Simulation summary

Within AM05, β-MoSi2 in P6222 (-1.5% uniaxial strain along [11-20]) (remark: doubtful: the gap is so narrow that the bands may be crossed or inverted) is found to have a calculated band-gap energy of 0.03 eV. C2H6IAs in Pbca was studied in PET-OMAD-S+D3(BJ) (machine-learned potential), where its atomic volume equals 12.1 Å^3/atom. RuScSrBaO6 in F-43m, #216 was studied in SevenNet-0 (machine-learned potential) (remark: not the ground state), where its speed of sound (longitudinal, polycrystalline) equals 6.394 km s⁻¹, its S-wave velocity of the polycrystalline material equals 3.455 km s⁻¹ and its θD from elastic constants equals 481.5 K. InKF3 in R3, #146 was studied in DFT-PBEsol, where its effective mass of electrons equals 0.70 m_0. rhombohedral MoLu6O12 in R-3, #148 was studied in rMS-RPBEl, where its direction-averaged hole mass mh (harmonic mean) equals 2.077 m_0. Within DFT-HSE06, ordered Sn0.8Ge0.2Te in I4, #79 ((001) in-plane biaxial strain of +2%) is found to have a calculated lowest direct bandgap of 0.841 eV. MoAl2O6 in P-31m, #162 was studied in DFT-PBEsol, where its heat of formation equals -2.59 eV atom⁻¹. Zr4P in Pm-3m, #221 was studied in DFT-r2SCAN, where its isotropic Poisson ratio (VRH) equals 0.287, its speed of sound (longitudinal, polycrystalline) equals 5.732 km s⁻¹, its S-wave velocity of the polycrystalline material equals 3.132 km s⁻¹ and its θD from elastic constants equals 362.1 K.